According to PET-OMAD-S (machine-learned potential), monoclinic S5TeZn6 (Cm) (remark: without LO-TO splitting) has a highest zone-center phonon of 334 cm-1.
At the LDA level, InGa3Se4 (P3m1) (-1.5% biaxial strain in the (0001) plane) shows a volume of 24.0 Å³/atom.
At the r²SCAN level, cubic AuLiSb (F-43m) (+3% axial strain in the [110] direction) shows a volume of 21.7 Å³/atom.
At the PET-OMat-S (machine-learned potential) level, rhombohedral BiINaP (R3m) shows a volume of 30.1 Å³/atom.